Calculated properties

formula; symmetry; system; method; remark; result
KRb5Cu2Br4; C2/m; at the lattice parameters of KRb5Au2Br4; DFT (PBEsol); -; "Voigt–Reuss–Hill shear modulus 6.02 GPa; Hill Young's modulus EH 15.49 GPa; isotropic Poisson ratio (VRH) 0.287; polycrystalline P-wave velocity 2.511 km s⁻¹; polycrystalline transverse sound velocity 1.371 km s⁻¹"
ScInAl2O6; P-3m1; -; SevenNet-l3i5+D3(BJ) (machine-learned potential); -; "Voigt–Reuss–Hill shear modulus 92.44 GPa; Hill Young's modulus EH 239.5 GPa; elastic tensor component C11 299.9 GPa; elastic tensor component C12 156.2 GPa; elastic tensor component C13 134.9 GPa; elastic tensor component C33 305.8 GPa"
C6Cl6; P21/c; -; r²SCAN+D3(BJ); -; "Voigt–Reuss–Hill shear modulus 5.55 GPa; Hill Young's modulus EH 14.27 GPa; isotropic Poisson ratio (VRH) 0.287"
K2HgCl4; C2/m; -; SevenNet-0+D3(BJ) (machine-learned potential); doubtful: it relaxed to a cell whose proportions differ from the given one's by over 8%; "Voigt–Reuss–Hill shear modulus 6.72 GPa; Hill Young's modulus EH 18.31 GPa; isotropic Poisson ratio (VRH) 0.362; polycrystalline P-wave velocity 2.958 km s⁻¹; polycrystalline transverse sound velocity 1.375 km s⁻¹; elastic Debye temperature θD 151.7 K"
W2S2TeSe; Imm2; -; PET-MAD-S 1.6 (machine-learned potential); -; "Voigt–Reuss–Hill shear modulus 23.02 GPa; Hill Young's modulus EH 61.74 GPa; isotropic Poisson ratio (VRH) 0.341; polycrystalline P-wave velocity 3.365 km s⁻¹; polycrystalline transverse sound velocity 1.652 km s⁻¹; elastic Debye temperature θD 200.3 K"
Cd3Hg2Se5; Imm2; -; Stillinger-Weber (force field); -; "Voigt–Reuss–Hill shear modulus 25.68 GPa; Hill Young's modulus EH 66.29 GPa; isotropic Poisson ratio (VRH) 0.291; polycrystalline P-wave velocity 3.589 km s⁻¹; polycrystalline transverse sound velocity 1.950 km s⁻¹; elastic Debye temperature θD 213.7 K"
NiBiO4; I41md; -; MACE-MPA-0 (machine-learned potential); -; "Voigt–Reuss–Hill shear modulus 48.19 GPa; Hill Young's modulus EH 125.0 GPa; elastic tensor component C11 191.6 GPa; elastic tensor component C12 14.23 GPa; elastic tensor component C13 78.77 GPa; elastic tensor component C33 221.9 GPa"
CrRu2Rh6; C2/m; -; SevenNet-0 (machine-learned potential); -; "Voigt–Reuss–Hill shear modulus 55.68 GPa; Hill Young's modulus EH 155.1 GPa; isotropic Poisson ratio (VRH) 0.393; polycrystalline P-wave velocity 5.251 km s⁻¹; polycrystalline transverse sound velocity 2.204 km s⁻¹; elastic Debye temperature θD 307.7 K"